DFT results

Ca₃CdO₄ in I4/mmm
functional: HSE06 with spin-orbit coupling where it matters, at 300 K
density-of-states mass of the electrons in HSE06: 0.35 mₑ

Mg3Cu2 in P4132, (211) surface
functional: DFT-LDA
surface energy: 1.1 J/m2

Si2H2S3 in Pnma
functional: HSE06+D3
formation energy: -0.5 eV/atom

OsSi₂ in Cmce, H at an interstitial site
functional: the study of a defect (r²SCAN, against HSE06's band edges)
defect's formation energy in mid-gap, under the growth that favours it: 1.25 eV

TiMoCo2Si2 in Pmn21, (120) surface
functional: r2SCAN meta-GGA
remark: on (120), next to Co, Mo, Si and Ti
barrier to splitting gaseous N2 in r2SCAN: 0.10 eV
barrier to splitting adsorbed N2 in r2SCAN: 1.21 eV
transition-state energy for splitting N2 in r2SCAN: 0.10 eV
energy of N2's fragments side by side in r2SCAN: -1.36 eV

Mo3Al2C in P4132
functional: DFT (PBEsol)
formation energy: -0.2 eV/atom

Ge4Se7F2 in C2221, (010) surface
functional: r²SCAN+rVV10
semilocal electron affinity: 5.46 eV
semilocal ionisation energy: 7.44 eV

Hf₃GeO₈ in P4̄3m, no spin
functional: r2SCAN meta-GGA
formation energy: -3.3 eV/atom